Simulation summary

Q: What does HSE06 ΔSCF on r2SCAN+rVV10 geometries give for a surface Hf atom (bonded to 6 O and H; 1.6 Å below the adsorbate-free surface's top heavy atom) beside the adsorbed product of the step O-Hf(NEtMe)3* → O-HfH(NEtMe)2* + MeN=CHMe (earlier: Hf(NEtMe)4 binds at O-H and loses NEtMe as HNEtMe) on OH-terminated m-HfO$_2$($\bar{1}$11) (terminal OH: 2.3 nm⁻², bridging OH: 2.3 nm⁻²) (surface concentration Γ = 0.76 nm⁻²) (remark: its lab check passed, but had no case like this; the product may have lower forms; less sure for a transition metal in a compound)?
A: The Hf 4f7/2 binding energy shift relative to the substrate peak is -0.02 eV.